DFT results

Crystal, System, Functional, Remark, C_Q (e²qQ/h) of ¹⁷O [MHz]
reduced-density amorphous InGaZnO₄ (ρ = 5.53 g cm⁻³), "O atom (bonded to 1 Ga and 2 Zn; 3.69 Å from the defect) at an O vacancy (charge 0; the missing O was bonded to 2 Ga and 2 Zn; nearest metals Ga at 1.2 Å, Zn at 1.8 Å, Zn at 1.9 Å, Ga at 2.6 Å and Ga at 2.9 Å)", HSE06 on r2SCAN geometries, such values missed their lab check; a learned potential made the glass, 5.30